DFT results

transition-state theory on CCSD(T)//PBE0-D3(BJ) run on the gas-phase reaction Ti(iPr)(OMe)3 → TiH(OMe)3 + propene (remark: not checked against measurements) finished: log10 of the high-pressure rate constant in s⁻¹ (200 °C) = -4.1, log10 of the high-pressure rate constant in s⁻¹ (300 °C) = -1.1, log10 of the high-pressure rate constant in s⁻¹ (400 °C) = 1.0
rev-vdW-DF2 run on Ru(Me-amd)2(CO)2 adsorbed on Ru(10-15) precovered with 5.9 CO per nm², 1.69 nm² cell, Me-amd: N,N'-dimethylacetamidinate (remark: this method missed its lab check on clean surfaces) finished: adsorption energy (negative if bound) = -5.19 eV
r2SCAN+rVV10 run on non-crystalline InGaZnO4, reaction Ga-O + H2 → Ga-H + H-O of one molecule with one Ga-O bond, at one 2.13 Å bond picked for a low transition state, with the attacked Ga bonded to 5 O, and the leaving O to 2 Zn, 1 In and 1 Ga at angles of 93°, 121° and 129° to the bond, at the transition state (remark: a learned potential made the glass; reducing the cations instead may be far more favourable) finished: imaginary wavenumber with the rest of the glass held still = 609 cm-1, distance from the attacked Ga to the leaving O = 2.86 Å, distance from the attacked Ga to the molecule's attacking H = 1.88 Å, distance from the molecule's attacking H to the transferred H = 0.91 Å, distance from the leaving O to the transferred H = 1.35 Å
HSE06 on r2SCAN+rVV10 geometries run on isolated slab with 3 metal-atom layers built from bulk P21/c ZrO2 in the (110) orientation, nothing adsorbed on either face (remark: not checked against measurements) finished: surface energy (mean of both faces) = 1.70 J/m², energy relative to the bulk monoclinic (P21/c) phase = 1365.1 meV per cation, magnitude of the difference between its faces' vacuum levels = 0.12 eV